* amorphous In-Zn mixed oxide with a molar In-to-Zn ratio of 1:2, O atom (bonded to 2 In and 3 Zn at 2.07 to 2.31 Å), undefected host, quenched structure no. 4: r2SCAN (remark: such values missed their lab check; a learned potential made the glass) nuclear quadrupole coupling constant C_Q of ¹⁷O 2.63 MHz, quadrupolar asymmetry parameter η_Q 0.38
* amorphous In-Ga oxide (In:Ga = 1:2), O atom (bonded to 2 In and 1 Ga at 1.91 to 2.15 Å) (the lower in coupling of 2 such), defect-free, quenched sample 3: HSE06 on r2SCAN geometries (remark: such values missed their lab check; a learned potential made the glass) nuclear quadrupole coupling constant C_Q of ¹⁷O -2.80 MHz